First-principles data

Crystal  Space group  Case  Functional  Remark  Result  lab value
Ca2CoO3  P-3m1, No. 164  -  rigid-ion Morse (force field)  -  bulk modulus 127 GPa  -
cinnabar (mercuric sulfide)  -  ε_biax = -0.8% in the (11-20) plane  HSE06+D3(BJ)  -  lowest optical phonon at the zone centre (negative if imaginary) 33.83 cm⁻¹  -
AuAlTe2  I-42d, No. 122  -  SOGGA  doubtful: the gap is so narrow that the bands may be inverted  mean electron effective mass 0.04 electron masses  -
ZrPd2Cd  Fm-3m  -  TM  -  density of states within about 0.2 eV of the Fermi level 0.653 states/eV per atom; mean Fermi velocity 4.866 10⁵ m/s  -
ordered SnMgS1.5Se0.5  Pmm2, No. 25  -  r²SCAN+SOC  doubtful  hole mass (harmonic mean over directions) 0.508 m_e  -
As2S3 (diarsenic trisulfide)  Pnma, No. 62  -  HSE12  -  computed band gap 2.04 eV  As2S3 (monoclinic, P21/c): band gap 2.6 eV
K2ZnSe2  Ibam, No. 72  -  TM  -  volume 28.5 Å³ per atom  -
ordered Sn0.25Ge0.75Se  Pm, No. 6  -  r²SCAN+rVV10  -  lowest optical phonon at the zone centre (negative if imaginary) 35.04 cm⁻¹  -
ordered Hf0.5Zr0.5O  P321, No. 150  -  LAK  -  volume 13.0 Å³ per atom  -
ZrCoAs  F-43m, No. 216  -  r2SCAN  -  formation energy -0.92 eV per atom  -
Nb7Au  P4/mmm, No. 123  -  HSE06  -  volume 17.7 Å³ per atom  -
Cu2GaAlO4  P-3m1  -  r²SCAN+D4  doubtful: it includes the strain energy of another functional's geometry  formation energy -1.96 eV per atom  -